compound & space group & system & theory & remark & magnetic moment [μB per atom] \\
\hline
ScVAs2 & R-3m & -0.8% biaxial strain in the (0001) plane & DFT (PBE) & - & 0.42 \\
KFe$_{2}$S$_{6}$ & Fd$\bar{3}$m & - & RPBE & not the ground state & 0.46 \\